- intermetallic AuAl2 (Fm-3m), solute K atoms, chemical potentials bounded by the elemental phases or spontaneous vacancy formation, competing compounds not considered: optB86b-vdW on r²SCAN geometries (remark: the same calculation in r2SCAN missed its lab check; may not be converged with the cell's size; this route is in doubt) equilibrium E_a for Al-vacancy-assisted diffusion from the ground-state site, Au-rich 0.87 eV, activation energy for Al-vacancy-mediated diffusion at equilibrium under Al-rich conditions, referenced to the most stable site 1.53 eV
- CuAl2 (I4/mcm), dissolved V, rich limits set by the pure elements or spontaneous vacancies, ignoring other compounds: DFT-r2SCAN (remark: this method missed its lab check; this route is in doubt) equilibrium E_a for Al-vacancy-assisted diffusion from the ground-state site, Cu-rich 1.77 eV, activation energy for Al-vacancy-mediated diffusion at equilibrium under Al-rich conditions, referenced to the most stable site 2.01 eV
- RhAl (Pm-3m), dissolved Ag, rich limits set by the pure elements or spontaneous vacancies, ignoring other compounds: RPBE on r²SCAN geometries (remark: the same calculation in r2SCAN missed its lab check) equilibrium E_a for Al-vacancy-assisted diffusion from the ground-state site, Rh-rich 2.40 eV, activation energy for Al-vacancy-mediated diffusion at equilibrium under Al-rich conditions, referenced to the most stable site 4.98 eV
- intermetallic NbAl3 (I4/mmm), solute Pt atoms, chemical potentials bounded by the elemental phases or spontaneous vacancy formation, competing compounds not considered: DFT-r2SCAN (remark: this method missed its lab check) equilibrium E_a for Al-vacancy-assisted diffusion from the ground-state site, Nb-rich 4.15 eV, activation energy for Al-vacancy-mediated diffusion at equilibrium under Al-rich conditions, referenced to the most stable site 5.62 eV